First-principles data

InO₉P₃ in Cc, -0.8% equibiaxial strain in (001)
functional: PBE
effective mass of electrons: 0.62 m0